{"formula": "Zr8N7", "sg": "C2/m", "case": "interstitial F", "xc": "r2SCAN", "binding energy for single-F insertion [eV]": 3.28, "effective volume of one added fluorine atom [Å3]": 3.5, "net cell magnetic moment change ΔM for one added F atom [Bohr magnetons]": 0.00}
{"formula": "Mo3 Si4", "sg": "I4/mmm", "case": "interstitial F atom (F_{i})", "xc": "r2SCAN", "binding energy for single-F insertion [eV]": -1.22, "effective volume of one added fluorine atom [Å3]": 15.3, "net cell magnetic moment change ΔM for one added F atom [Bohr magnetons]": 0.00}
{"formula": "Zr8C4O3", "sg": "C2/m", "case": "interstitial F", "xc": "r2SCAN", "binding energy for single-F insertion [eV]": 3.53, "effective volume of one added fluorine atom [Å3]": 3.6, "net cell magnetic moment change ΔM for one added F atom [Bohr magnetons]": 0.00}
{"formula": "ZrMoN", "sg": "P4/nmm", "case": "interstitial F", "xc": "r2SCAN", "remark": "with one N atom pushed out of its site, with the framework broken", "binding energy for single-F insertion [eV]": 1.37}
{"formula": "L12 Cu3Ag", "sg": "Pm-3m", "case": "interstitial F", "xc": "revTPSS", "binding energy for single-F insertion [eV]": 0.75, "effective volume of one added fluorine atom [Å3]": 12.0, "net cell magnetic moment change ΔM for one added F atom [Bohr magnetons]": 0.00}
{"formula": "N6 Sc5 Ti1", "sg": "C2/m", "case": "interstitial F atom (F_{i})", "xc": "r2SCAN", "binding energy for single-F insertion [eV]": 0.55, "effective volume of one added fluorine atom [Å3]": 13.2, "net cell magnetic moment change ΔM for one added F atom [Bohr magnetons]": 0.00}
{"formula": "Ba2SrB18", "sg": "P4/mmm", "case": "interstitial F", "xc": "r2SCAN", "binding energy for single-F insertion [eV]": 0.35, "effective volume of one added fluorine atom [Å3]": 15.1, "net cell magnetic moment change ΔM for one added F atom [Bohr magnetons]": 0.00}
{"formula": "Ti4Ta2C5", "sg": "C2/m", "case": "interstitial F", "xc": "r2SCAN", "binding energy for single-F insertion [eV]": 3.78, "effective volume of one added fluorine atom [Å3]": 4.1, "net cell magnetic moment change ΔM for one added F atom [Bohr magnetons]": 0.00}